Computed values

According to transition-state theory on rev-vdW-DF2//r2SCAN+rVV10, the reaction N-H* + ZrCp(NMe2)3 → N-Zr(C5H5)(NMe2)2* + HNMe2 (ZrCp(NMe2)3 = (cyclopentadienyl)tris(dimethylamido)zirconium) on non-crystalline Si3N4 with 4.3 surface NH2 and 4.3 surface NH per square nanometer (1.16 nm² cell, gas at 10 Pa) (remark: this method missed its lab check on sticking probabilities; its edge-sharing tetrahedra may be unusually reactive; one patch of a glass that a learned potential made; the slab has a lower form) has an Arrhenius activation energy of the surface reaction starting from the adsorbed state at 250 °C of 0.46 eV, a log10[k(250 °C)/s⁻¹] for the adsorbed precursor state reacting of 6.5, a log10 of the reverse rate constant in s⁻¹ at 250 °C of 10.4 and a log10 of the reactive sticking probability at 250 °C of -4.3.

At the transition-state theory on optB88-vdW//r2SCAN+rVV10 level, the reaction Ru(PhEt)(Et-chd) → Ru(PhEt)* + Et-chd* (Ru(PhEt)(Et-chd) = (1-ethyl-1,4-cyclohexadiene)(ethylbenzene)ruthenium) on bare Ru(0001) surface (1.01 nm² cell, gas at 10 Pa) (remark: r2SCAN+rVV10 missed its lab check on sticking probabilities; a higher saddle may lie on the way; crowded by its periodic images; the adsorbed molecule has a nearly broken bond) shows an Arrhenius activation energy of the surface reaction starting from the adsorbed state at 250 °C of 1.06 eV and a log10[k(250 °C)/s⁻¹] for the adsorbed precursor state reacting of 4.3.

According to transition-state theory on rev-vdW-DF2//r2SCAN+rVV10, the reaction [C4H10O3P]H* + Hf(NMe2)4 → [C4H10O3P]Hf(NMe2)3* + HNMe2 (Hf(NMe2)4 = tetrakis(dimethylamido)hafnium) at a full inhibitor layer of butylphosphonic acid (bound by BuPO3H2 + OH* → PC4H10O3* + H2O; 3.3 per nm²) on a-HfO2 with an OH site density of 6.7 sites/nm² (1.19 nm² cell, gas at 10 Pa) (remark: not checked against measurements; from a constrained structure, not a true saddle; one patch of a glass that a learned potential made; the top may be a constrained point on the way into the layer; with estimated vibrations) has an Arrhenius activation energy of the surface reaction starting from the adsorbed state at 250 °C of 0.43 eV, a log10[k(250 °C)/s⁻¹] for the adsorbed precursor state reacting of 3.4, a log10 of the reverse rate constant in s⁻¹ at 250 °C of 6.8 and a log10 of the reactive sticking probability at 250 °C of -10.1.

At the transition-state theory on r2SCAN+rVV10 level, the reaction MoF6 → MoF5* + F* at a full inhibitor layer of acetic acid (bound by AcOH → C2H3O2* + ½ H2; 7.4 per nm²), less one molecule per cell, on bare W(110) surface (1.48 nm² cell, gas at 10 Pa) (remark: not checked against measurements; each molecule is taken to wait as the bound ion; the adsorbed precursor is ionized, so this holds only at about one per cell; with estimated vibrations) shows an Arrhenius activation energy of the surface reaction starting from the adsorbed state at 400 °C of 1.05 eV, a log10 of the forward prefactor in s⁻¹ at 400 °C, with the adsorbed state as the initial state of 12.0, a log10[k(400 °C)/s⁻¹] for the adsorbed precursor state reacting of 4.1 and a log10 of the one-way (forward) rate per site in s⁻¹ at 400 °C, with no reverse reaction of 3.8.

According to transition-state theory on HSE06-D3(BJ)//r2SCAN+rVV10, the reaction O-H* + WCl5 → O-WCl4* + HCl on a-SiO2 with an OH site density of 4.1 sites/nm² (1.45 nm² cell, gas at 10 Pa) (remark: r2SCAN+rVV10 missed its lab check on sticking probabilities; a lower path may exist; one patch of a glass that a learned potential made; the saddle may be that of another motion; the slab has a lower form) has an Arrhenius activation energy of the surface reaction starting from the adsorbed state at 250 °C of 0.61 eV, a log10[k(250 °C)/s⁻¹] for the adsorbed precursor state reacting of 7.8, a log10 of the reverse rate constant in s⁻¹ at 250 °C of 12.0 and a log10 of the reactive sticking probability at 250 °C of -0.1.

According to transition-state theory on HSE06-D3(BJ)//r2SCAN+rVV10, the reaction Mo(CO)6 → Mo(CO)5* + CO on H-terminated Si0.5Ge0.5(100)-(2×1) (one H per dimer atom) (1.22 nm² cell, gas at 10 Pa) (remark: r2SCAN+rVV10 missed its lab check on sticking probabilities; one random arrangement of the alloy) has an Arrhenius activation energy of the surface reaction starting from the adsorbed state at 250 °C of 1.32 eV, a log10[k(250 °C)/s⁻¹] for the adsorbed precursor state reacting of 1.0, a log10 of the reverse rate constant in s⁻¹ at 250 °C of 4.5 and a log10 of the reactive sticking probability at 250 °C of -11.2.

At the transition-state theory on optB88-vdW//r2SCAN+rVV10 level, the reaction MoO2Cl2 → MoO2Cl* + Cl* at a full inhibitor layer of 3-hexyne (bound by hexyne → C6H9* + ½ H2; 3.0 per nm²) on bare Pt(111) (1.67 nm² cell, gas at 10 Pa) (remark: not checked against measurements; an unconfirmed saddle; with estimated vibrations) shows an Arrhenius activation energy of the surface reaction starting from the adsorbed state at 400 °C of 2.30 eV, a log10[k(400 °C)/s⁻¹] for the adsorbed precursor state reacting of -4.9, a log10 of the reverse rate constant in s⁻¹ at 400 °C of 10.4 and a log10 of the one-way (forward) rate per site in s⁻¹ at 400 °C, with no reverse reaction of -12.1.

At the transition-state theory on optB88-vdW//r2SCAN+rVV10 level, the reaction O-H* + Ru(EtCp)(dmpd) → O-Ru(EtCp)* + Hdmpd (Ru(EtCp)(dmpd) = (2,4-dimethylpentadienyl)(ethylcyclopentadienyl)ruthenium) on a-TiO2 with an OH site density of 4.1 sites/nm² (1.46 nm² cell, gas at 10 Pa) (remark: r2SCAN+rVV10 missed its lab check on sticking probabilities; a lower path may exist; one patch of a glass that a learned potential made) shows an Arrhenius activation energy of the surface reaction starting from the adsorbed state at 250 °C of 0.75 eV, a log10[k(250 °C)/s⁻¹] for the adsorbed precursor state reacting of 4.5, a log10 of the reverse rate constant in s⁻¹ at 250 °C of 6.9 and a log10 of the one-way (forward) rate per site in s⁻¹ at 250 °C, with no reverse reaction of 4.0.